Calculated properties

Calculations on C$_{10}$H$_{12}$BN$_{3}$O$_{2}$ (No. 7) with r2SCAN+rVV10 shifted to the HSE06 gap yield an energy at which direct absorption first reaches 1 per micrometre of 3.97 eV, a calculated energy difference ΔE (absorption onset minus band gap) of 0.00 eV, an energy at which direct absorption first reaches 10 per micrometre of 4.01 eV, an absorption coefficient at 589 nm from direct transitions of 0.00 per μm and a theoretical maximum power conversion efficiency of a 0.5 μm thick solar cell from direct absorption of 0.0 %.
Calculations on Ba$_{2}$Pd$_{6}$SnP (No. 166) with r2SCAN yield a Ba 5d projected DOS at the Fermi level (states/eV per Ba atom) of 0.33, a Pd 4d projected DOS at the Fermi level (states/eV per Pd atom) of 0.26, a Sn 5s projected DOS at the Fermi level (states/eV per Sn atom) of 0.021, a Sn 5p projected DOS at the Fermi level (states/eV per Sn atom) of 0.99 and a P 3p projected DOS at the Fermi level (states/eV per P atom) of 0.24.
Calculations on C$_{12}$H$_{32}$Au$_{2}$Cl$_{8}$N$_{2}$O$_{6}$ (No. 2) with r2SCAN+rVV10 yield a m*$_{h}$ (∥ [1$\bar{1}$0]) of 12 m₀.
Calculations on Sr$_{2}$YScSe$_{4}$ (No. 10) with r2SCAN+rVV10 yield a cell volume per atom of 25 A^3/atom.
With r2SCAN, we obtain for NiIrGe (Pnma) a Ni 3d projected DOS at the Fermi level (states/eV per Ni atom) of 0.88, an Ir 5d projected DOS at the Fermi level (states/eV per Ir atom) of 0.62, a Ge 4s projected DOS at the Fermi level (states/eV per Ge atom) of 0.031 and a Ge 4p projected DOS at the Fermi level (states/eV per Ge atom) of 0.19.
With r2SCAN, we obtain for CaNiSn (No. 12) a Drude plasma frequency of 3.59 eV, a square root of the mean-square Fermi velocity of 4.37 ×10⁵ m/s, a ρ$_{0λ}$ product of 18.6 ×10⁻¹⁶ Ω m², a smallest principal plasma frequency of 2.74 eV, a maximum plasma frequency of 4.02 eV and an electrical resistivity times electron mean free path (ρ·λ) for transport along the best axis of 14.4 ×10⁻¹⁶ Ω m².
Calculations on FePd$_{3}$Pt$_{4}$ (No. 139) with r2SCAN yield a magnetic moment of 0.8 Bohr magnetons per atom.
Calculations on Ba$_{2}$ScCl$_{7}$ (No. 4) with r2SCAN+rVV10 shifted to the HSE06 gap yield an energy at which direct absorption first reaches 1 per micrometre of 5.27 eV, a calculated energy difference ΔE (absorption onset minus band gap) of 0.20 eV, an energy at which direct absorption first reaches 10 per micrometre of 5.66 eV, an absorption coefficient at 589 nm from direct transitions of 0.00 per μm and a theoretical maximum power conversion efficiency of a 0.5 μm thick solar cell from direct absorption of 0.0 %.
With r2SCAN, we obtain for Ba3IrN3 (P63/m) an elastic constant C$_{11}$ of 98.6 GPa, an elastic constant C$_{12}$ of 31.5 GPa, an elastic constant C$_{13}$ of 36.0 GPa, an elastic constant C$_{33}$ of 108 GPa and an elastic constant C$_{44}$ of 25.9 GPa.
With r2SCAN, we obtain for Ag$_{2}$BiSbSe$_{4}$ (No. 119) a perceptual lightness L* of 80, a color coordinate a* of 2, a yellowness (b*) of -4 and a colour coordinate C* (CIELAB) of 4.
With r2SCAN, we obtain for Pt$_{8}$Al$_{2}$Si (No. 12) a perceptual lightness L* of 80, a color coordinate a* of -1, a yellowness (b*) of 4 and a colour coordinate C* (CIELAB) of 4.
With r2SCAN+rVV10 shifted to the HSE06 gap, we obtain for SrHgPaBr$_{6}$ (No. 163) a calculated energy difference ΔE (absorption onset minus band gap) of 0.77 eV, an energy at which direct absorption first reaches 10 per micrometre of 3.95 eV, an absorption coefficient at 589 nm from direct transitions of 0.00 per μm and a theoretical maximum power conversion efficiency of a 0.5 μm thick solar cell from direct absorption of 2.0 %.
With r2SCAN, we obtain for HfPtZn$_{2}$ (No. 63) an elastic constant C$_{11}$ of 258 GPa, an elastic constant C$_{12}$ of 120 GPa, an elastic constant C$_{13}$ of 101 GPa, an elastic constant C$_{22}$ of 149 GPa, an elastic constant C$_{23}$ of 124 GPa and an elastic constant C$_{33}$ of 231 GPa.
Calculations on TlAgFe$_{2}$I$_{8}$ (No. 12) with r2SCAN+U+rVV10 yield a formation energy from the elements of -0.3 eV per atom.
With r2SCAN, we obtain for Sc$_{3}$ZrZn$_{8}$ (No. 156) a 3d orbital population per Sc atom (occupied states) of 2.1, an occupied Sc 3d band centre relative to E$_{F}$ of -1.45 eV, a 4d orbital population per Zr atom (occupied states) of 3.6, an occupied Zr 4d band centre relative to E$_{F}$ of -1.49 eV, a 3d orbital population per Zn atom (occupied states) of 9.9 and an occupied Zn 3d band centre relative to E$_{F}$ of -7.40 eV.
With r2SCAN, we obtain for RhPt6Al (P4/mmm) a perceptual lightness L* of 86, a color coordinate a* of -1, a yellowness (b*) of 3 and a colour coordinate C* (CIELAB) of 3.